DFT results

Calculations on a single W adatom on Mo(110) with Ni in a quarter of its top layer with transition-state theory on RPBE with r2SCAN+rVV10's prefactor (remark: not checked against measurements; the added element's arrangement is assumed) yield a single-path hopping rate in the most favourable direction at 25 °C of 3.6e-07 s⁻¹, a single-path hopping rate in the most favourable direction at 100 °C of 0.0022 s⁻¹, a single-path hopping rate in the most favourable direction at 250 °C of 46 s⁻¹ and a single-path hopping rate in the most favourable direction at 400 °C of 11000 s⁻¹.
With ωB97X-D3(BJ), we obtain for gaseous CCl3I⁻ (doublet, anion of: trichloroiodomethane) a distance from central C to ligand Cl of 1.756 Å, a R_C–I of 2.798 Å, a ∠Cl–C–Cl of 111 deg and an angle between the C–Cl and C–I bonds of 108 deg.
Calculations on a 5-atom Ta cluster on bare Si(100), with buckled dimers (p(2×2)) (lowest form found, unreacted with the surface) with rev-vdW-DF2 (remark: the same calculation in r2SCAN+rVV10 missed its lab check; may include a change of the surface itself; an atom lies within the surface; a larger cell may hold a lower, longer shape; rests on an intact structure that is metastable against reacting with the surface; a cluster reacted with the surface in this method; the flat form isn't level) yield an average adatom–adatom binding energy per atom of the cluster, isolated-adatom reference (positive = attractive) of 0.45 eV and a binding energy of one atom to the rest of the adsorbed cluster, relative to an isolated adatom (positive if bound) of 0.07 eV.
With r²SCAN, we obtain for a Zn atom (bonded to 4 O; 3.72 Å from the defect) at an O vacancy (charge 0; the missing O was bonded to 1 In, 1 Ga and 2 Zn; nearest metals Ga at 1.5 Å, In at 1.9 Å, Zn at 2.2 Å, Zn at 2.5 Å and In at 3.5 Å) in amorphous InGaZnO4 (cooled at 270 K/ps) (remark: such values missed their lab check; a learned potential made the glass) a ⁶⁷Zn quadrupolar coupling constant C_Q of 24.6 MHz and an EFG asymmetry parameter η of 0.47.
Calculations on the reaction SiH3(NiPr2) → SiH2(NiPr2)* + H* (SiH3(NiPr2) = (diisopropylamino)silane) at a full inhibitor layer of butanethiol (bound by BuSH → C4H9* + S* + ½ H2; 2.7 per nm²) on bare W(110) (1.48 nm² cell, gas at 10 Pa) with transition-state theory on rev-vdW-DF2//r2SCAN+rVV10 (remark: not checked against measurements; a higher saddle may lie on the way; the inhibitors move aside, over an unknown barrier; with estimated vibrations) yield a log₁₀ of the net reaction rate per surface site (s⁻¹) at 150 °C, side reactions ignored of 4.3, a log₁₀ of the net reaction rate per surface site (s⁻¹) at 250 °C, side reactions ignored of 4.3 and a log₁₀ of the net reaction rate per surface site (s⁻¹) at 350 °C, side reactions ignored of 4.3.
Calculations on an isolated pair of neutral Se and W atoms (lowest electronic state found, positive if the W end is positive) with scalar-relativistic r2SCAN yield a permanent dipole moment (PDM) at R = 0.35 Å of 1.96 D, a permanent dipole moment (PDM) at R = 0.4 Å of 0.78 D, a permanent dipole moment (PDM) at R = 0.45 Å of 1.90 D, a permanent dipole moment (PDM) at R = 0.5 Å of -2.74 D, a permanent dipole moment (PDM) at R = 0.6 Å of -3.56 D and a permanent dipole moment (PDM) at R = 0.7 Å of -3.28 D.
With harmonic transition-state theory on rev-vdW-DF2, we obtain for the reaction Ru(PhEt)(chd)* → Ru(cyclo[C(CHCH3)CHCHCHCHCH])(chd)* + H* on Ru(0001) precovered with 1.3 PhEt per nm² (1.59 nm² cell, PhEt: ethylbenzene, chd: 1,3-cyclohexadiene) (remark: this method missed its lab check on clean surfaces' barriers; any barrier to entering the layer is left out; may be too fast, as any rise to the separated fragments isn't counted) a base-10 logarithm of the reaction probability per incident gas molecule at 300 °C, if not blocked by the layer of 0.0.
With LDA, we obtain for tetragonal (P42/nmc) HfO2 with Sc on 12.5% of the cation sites and compensating vacancies on 3.12% of the O sites (clamped to the polar phase's (001) plane at -2% biaxial strain, in its own lowest orientation, one quasi-random Hf28Sc4O62 cell) (remark: not checked against measurements) a one third of the trace of the optical dielectric tensor of 5.14.